Calculated properties

r²SCAN predicts that an In atom (bonded to 5 O; to 4 O without the defect; 3.65 Å from the defect) at an O vacancy holding one H (charge -1; as H on metal; the missing O was bonded to 1 In, 1 Ga and 1 Zn; nearest metals Zn at 1.6 Å, Ga at 2.1 Å, In at 2.7 Å, In at 3.6 Å and In at 3.7 Å) in low-density a-InGaZnO₄ (ρ = 5.24 g/cm³) (remark: not checked against measurements; a learned potential made the glass; metals trap two of the electrons, and in HSE06 such forms are almost never as stable as charge +1; includes a lasting rearrangement of the glass; without the cell's charged background, about 0.2 eV higher per unit of positive charge; with the core hole its sign may differ) has an In 1s binding energy shift without final-state effects, relative to the In average in the defect-free film of 0.36 eV and an initial-state ΔBE(In 1s) vs. the same atom without the defect of -0.43 eV.